Q: What does HSE06 hybrid DFT give for the tetragonal (P42/nmc) phase of Hf0.5Zr0.5O2 doped with Gd on 12.5% of cation sites, with 3.12% of the O sites vacant for charge compensation (σ = 0, single SQS configuration, Hf14Zr14Gd4O62) (remark: not checked against measurements; the tetragonal cell is distorted, and is tetragonal only on average; nearer to cubic than to tetragonal; 4f levels left out)?
A: The theoretical bandgap (counting any defect levels) is 5.6 eV.

Q: What does r2SCAN meta-GGA give for an O atom (bonded to 4 In; to 3 In without the defect; 3.77 Å from the defect) at an O vacancy (charge +2; the missing O was bonded to 3 In; nearest metals In at 2.1 Å, In at 2.4 Å, In at 2.5 Å, Ga at 3.1 Å and Zn at 3.5 Å) in amorphous phase of In-Ga-Zn-O with 5:1:3 cation stoichiometry (remark: such values missed their lab check; a learned potential made the glass)?
A: The electric quadrupole coupling constant C_Q of the O-17 nucleus is -2.03 MHz and the asymmetry η_Q of the quadrupole coupling tensor is 0.77.

Q: What does PBEsol on r2SCAN+rVV10 geometries give for an isolated slab with 6 metal-atom layers built from bulk ferroelectric Pca21 HfO2 in the (001) orientation (polar direction [001], 1×2 periodicity, adsorbed F⁻ (positive face) and F substituting for lattice O (negative face), each at 3 per 52 Å² cell) (remark: not checked against measurements; includes the effect of the field from its faces' net charge; it may have no barrier to the lower form; rough, as the bare film leaves this phase; only metastable)?
A: The energy change ΔE on adding charges to the faces of the bare film by uptake of HF and loss of H2O (per pair, negative when favoured) is -2.064 eV.

Q: What does ωB97X-D3(BJ) give for gaseous Zr(MeCp)Me⁺ (doublet, cation of: methyl(methylcyclopentadienyl)zirconium)?
A: The center-to-ligand d_min(Zr–C) is 2.149 Å, the maximum Zr–C distance (central atom to ligand) is 2.450 Å and the C-Zr-MeCp angle is 110 degrees.

Q: What does DFT (PBEsol) give for W solute at the Σ13 (31-40)/[0001] symmetrical tilt grain boundary of hcp Ru (1 solute atom per 0.83 nm²) (remark: only its sign in r2SCAN was checked against measurements)?
A: The Δ(2γ_int) per solute atom in the Rice-Wang model, solute at its most stable site on either fracture surface (negative = embrittling) is -0.06 eV.

Task: estimate the r2SCAN+rVV10 result for the reaction O-[C3H9Si]* + Ru(acac)3 → O-Ru(acac)2* + [C3H9Si]acac (Ru(acac)3 = tris(acetylacetonato)ruthenium) at a full inhibitor layer of (dimethylamino)trimethylsilane (bound by SiMe3(NMe2) + H* → SiC3H9* + C2H7N; 2.8 per nm²), less one molecule per cell, on a-SiO2 slab with 4.1 surface OH per nm² (cell footprint 1.45 nm²) (remark: not checked against measurements; a higher saddle may lie on the way; one patch of a glass that a learned potential made; the slab has a lower form).
Answer: transition-state energy referenced to the reactants at infinite separation 2.56 eV

Q: What does r2SCAN meta-GGA give for silver substituted for silicon at the (110) twin boundary in MnP-structured NiSi (1 solute atom per 0.68 nm²) (remark: not checked against measurements)?
A: The lowest segregation energy, referenced to a substitutional site in bulk NiSi (negative values favour segregation) is -0.52 eV.

Q: What does DFT (PBEsol) give for a Co substitutional on Si in nickel disilicide (NiSi2) (Fm-3m, no. 225) (remark: not checked against measurements; the real crystal may never be dilute in its defects)?
A: The formation energy relative to the most stable Co site in the extreme Ni-rich limit, where a native defect has zero formation energy is 1.19 eV, the formation energy relative to the most stable Co site in the extreme Si-rich limit, where a native defect has zero formation energy is 3.32 eV and the E_f − E_f,min for Co sites at mid-range chemical potentials is 2.25 eV.